Calculated properties

Compound, Symmetry, System, Theory, Remark, Result, measured
SnSi₂O₆, C2, -, GGA-PBEsol, -, crystal density 3.533 g/cm^3; average nearest-neighbor distance ⟨dNN⟩ 1.662 Å; a 9.198 Å; cell length b 4.869 Å; c-axis lattice parameter 5.687 Å; cell angle beta (conventional cell) 90.69 deg, -
double perovskite TaAlSr₂O₆, -, -, GGA-PBEsol, doubtful: it includes the strain energy of another functional's geometry, heat of formation -3.14 eV/atom, -
Na4RuIrO6, C2, at 2 GPa, GGA-PBE, -, magnetic moment per atom 0.25 μB per atom, -
intermetallic MnFe₂, C2/m, (001) in-plane biaxial strain of +1.5%, GGA-PBEsol, -, distance from Fe to its farthest first-shell neighbor 2.518 Å; (001) out-of-plane strain -0.864 %, -
α-Sn, Fd-3m, (001) in-plane biaxial strain of -1.5%, r²SCAN, -, DOS near EF (about ±0.2 eV) 0.028 states/eV per atom; strain energy 3.569 meV/atom; average of the two in-plane principal stresses (tension taken as positive) -1.097 GPa, -
hexagonal Na3Sb, P63/mmc, -, r²SCAN, -, hole eff. mass (directional harmonic avg.) 0.352 m_e, -
CaMnO3, Pnma, spins alternating (010) planes, GGA-PBE, -, magnetic moment per atom 0.00 μB per atom, -
SrSn₂Si₂ (strontium tin silicide), P-3m1, +1.5% [0001] uniaxial strain, PET-OMAD-S (machine-learned potential), -, average volume per atom 25.8 Å3/atom, -
KYSn₂O₆ (potassium yttrium tin oxide), Fm-3m, -, SCAN, -, calculated bandgap energy 2.42 eV, -
ordered Ba₀.₅Sr₀.₅Hf₀.₅Zr₀.₅O₃, R-3m, +1% [1-100] uniaxial strain, GGA-PBEsol, -, strain energy 0.974 meV/atom; uniaxial stress (tension positive) 2.341 GPa, -
ordered Sc₀.₅In₀.₅N, C2/m, (001) in-plane biaxial strain of +2%, GGA-PBEsol, -, average volume per atom 12.2 Å3/atom, -
pyrochlore-type Sc₂Si₂O₇, -, P = 6 GPa, rSCAN, -, hole eff. mass (directional harmonic avg.) 1.395 m_e, -
alumotantite (TaAlO₄), -, (001) in-plane biaxial strain of +0.5%, PET-MAD-S 1.6 (machine-learned potential), -, strain energy 0.671 meV/atom; average of the two in-plane principal stresses (tension taken as positive) 2.143 GPa, -
ZnSe (zinc selenide), -, -, PBE0, -, calculated bandgap energy 3.09 eV, band gap = 2.8 eV (cubic)
B2 RuTa, -, -, LDA, -, DOS near EF (about ±0.2 eV) 1.560 states/eV per atom, -
Na₂YAuCl₆ (sodium yttrium gold chloride), Fm-3m, -, PBE0@PBE, -, calculated Eg^dir 4.362 eV, -
Co2PdNi2, R-3m, at 5 GPa, r²SCAN, -, magnetic moment per atom 1.11 μB per atom, -
intermetallic MgCu₂, I4/mmm, -, PW91, -, DOS near EF (about ±0.2 eV) 0.317 states/eV per atom; mean carrier speed at the Fermi energy 10.46 10⁵ m/s, -
ZrCoH3, Cmcm, spins ferromagnetic, GGA-PBEsol, -, calculated bandgap energy 0.00 eV, -
Ge₄C, C2/m, -, LDA, -, heat of formation 0.38 eV/atom, -
chalcopyrite AlCuS₂, -, +2% [100] uniaxial strain, revPBE+D3(BJ), -, hole eff. mass (directional harmonic avg.) 0.749 m_e, "unstrained AlCuS2 (I-42d): hole mass = 1.1 m_e (single crystal, heavy holes, topmost valence band V1, from exciton translation mass 1.0-1.3, exciton reflectivity analysis)"
KMgLuH₆ (potassium magnesium lutetium hydride), P3m1, -, r²SCAN, -, average volume per atom 10.3 Å3/atom, -
ordered Mg₀.₂₅Zn₀.₇₅O, Pmm2, -, GGA-PBE, doubtful, ε∞ (isotropic average) 4.462; mean long-wavelength refractive index 2.112, -
B1 YN, -, -, GGA-PBEsol, -, heat of formation -1.88 eV/atom, "formation enthalpy = -71.5 kcal/mol, or -1.55 eV/atom (fcc, 298 K)"
TlCoAsO4, C2/c, -, PBE+U, -, a 7.298 Å; cell length b 7.292 Å; c-axis lattice parameter 19.23 Å; cell angle beta (conventional cell) 92.90 deg, -
RbScO₂ (rubidium scandium oxide), P6₃/mmc, (0001) in-plane biaxial strain of -4.5%, GGA-PBE, -, calculated bandgap energy 3.32 eV, -
ordered Mg₀.₅Zn₀.₅, R-3m, -, GGA-PBEsol, doubtful: it includes the strain energy of another functional's geometry, heat of formation 0.04 eV/atom, MgZn (phase not stated): formation enthalpy = -4 kcal/mol (298 K)
infinite-layer FeCaO₂, P4/mmm, constrained to the CaCuO₂ lattice, GGA-PBEsol, -, calculated bandgap energy 0.00 eV, -
M'-type TaGdO₄, -, (001) in-plane biaxial strain of +1%, GGA-PBEsol, -, highest spin moment of any atom 6.785 μB; strain energy 1.762 meV/atom; average of the two in-plane principal stresses (tension taken as positive) 2.553 GPa, -
IrCS₄, P2₁/c, +0.75% [100] uniaxial strain, GGA-PBEsol, -, a 6.989 Å; cell length b 5.666 Å; c-axis lattice parameter 5.701 Å; crystal density 5.212 g/cm^3; average nearest-neighbor distance ⟨dNN⟩ 1.895 Å; shortest bond length from C to its first coordination sphere 1.574 Å, -
CdZnTe2, P-4m2, +0.8% uniaxial strain along [001], GGA-PBEsol, -, hole eff. mass (directional harmonic avg.) 0.159 m_e; strain energy 0.198 meV/atom; uniaxial stress (tension positive) 0.269 GPa, -
NbWO₄ (niobium tungsten oxide), Cmmm, -, revTPSS, doubtful: it includes the strain energy of another functional's geometry, heat of formation -2.02 eV/atom, -